We ran PBEsol on Ta3GaC (Cmcm) and found that its electronic density of states near the Fermi level (within about 0.4 eV) is 0.380 states/eV per atom.
We ran r2SCAN on ordered Ta₁.₅Nb₀.₅VC₃ (P3m1, no. 156) and found that its electronic density of states near the Fermi level (within about 0.4 eV) is 0.390 states/eV per atom.
We ran GFN1-xTB (tight binding) on a neutral selenium vacancy defect (VSe) (site 1 of 2) in NbW₃S₄Se₄ (P6̄m2, no. 187) (36-site supercell) (remark: doubtful: it relaxed to a cell whose proportions differ from the given one's by over 8%) and found that its electronic density of states near the Fermi level (within about 0.4 eV) is 0.384 states/eV per atom.
When iron-site aluminum (AlFe) (site 1 of 4) in Fe₂Co₃ (P3m1, no. 156) (dopant: Al, 6.25%) is calculated with PBEsol (remark: doubtful), the electronic density of states near the Fermi level (within about 0.4 eV) is 1.311 states/eV per atom, the spin polarization near E_F is -8.90 %, the cell spin magnetic moment is 43.16 μB and the largest on-site spin moment is 2.128 μB.
We ran r2SCAN on Pt₂Cu (P3m1, no. 156) and found that its electronic density of states near the Fermi level (within about 0.4 eV) is 0.768 states/eV per atom.
We ran HSE06 on a neutral scandium-on-nickel antisite defect (ScNi) in Sc₄Ru₂NiGa (R3̄m, no. 166) (32-site supercell) and found that its electronic density of states near the Fermi level (within about 0.4 eV) is 0.403 states/eV per atom.
We ran PBEsol on hafnium-site titanium (TiHf) in HfPd₂Cu (Pmmn, no. 59) (substituted fraction x = 1/8) and found that its electronic density of states near the Fermi level (within about 0.4 eV) is 0.430 states/eV per atom.
We ran HSE06 on a neutral bismuth vacancy defect (VBi) in Ti₄C₃Bi (R3̄m, no. 166) (32-site supercell) (remark: doubtful: the average over energy may be far from the value at the Fermi level itself, and can even change the other way) and found that its electronic density of states near the Fermi level (within about 0.4 eV) is 0.414 states/eV per atom.
When AuCu (Pmma, no. 51) is calculated with SG4, the electronic density of states near the Fermi level (within about 0.4 eV) is 0.294 states/eV per atom.
When a neutral zirconium-on-scandium antisite defect (ZrSc) (site 2 of 3) in Sc₅ZrP₆ (C2/m, no. 12) (36-site supercell) is calculated with r2SCAN+SOC, the electronic density of states near the Fermi level (within about 0.4 eV) is 0.222 states/eV per atom.
When boron-site gallium (GaB) in Mn₂Co₂₁B₆ (Fm3̄m, no. 225) (substituted fraction x = 1/6) is calculated with PBEsol, the electronic density of states near the Fermi level (within about 0.4 eV) is 1.203 states/eV per atom, the spin polarization near E_F is -25.76 %, the cell spin magnetic moment is 26.56 μB and the largest on-site spin moment is 2.493 μB.
We ran TPSS on YPtSi (Pnma, no. 62) and found that its electronic density of states near the Fermi level (within about 0.4 eV) is 0.413 states/eV per atom.
We ran AM05 on arsenic-site silver (AgAs) in Cu₃AsSe₄ (I4̄2m, no. 121) (substituted fraction x = 1/4) and found that its electronic density of states near the Fermi level (within about 0.4 eV) is 0.492 states/eV per atom.
When TiPd₂ (I4/mmm, no. 139) is calculated with optB88-vdW, the electronic density of states near the Fermi level (within about 0.4 eV) is 0.639 states/eV per atom.
When Zr₅Se₈ (R3̄m, no. 166) is calculated with r2SCAN, the electronic density of states near the Fermi level (within about 0.4 eV) is 0.415 states/eV per atom.
We ran LDA on a neutral gallium vacancy defect (VGa) in Zr₂Ni₄GaSb (P3̄m1, no. 164) (32-site supercell) and found that its electronic density of states near the Fermi level (within about 0.4 eV) is 0.633 states/eV per atom.